First-principles data

Within r2SCAN, La7Sn3 (space group C2/m) is found to have an electrons per atom (filled shells, La 5d) of 2.2, a band centre from the Fermi level (filled shells, La 5d) of -1.38 eV, an electrons per atom (filled shells, La 4f) of 0.1, a band centre from the Fermi level (filled shells, La 4f) of -0.99 eV, an electrons per atom (filled shells, Sn 5s) of 1.3 and a band centre from the Fermi level (filled shells, Sn 5s) of -7.11 eV.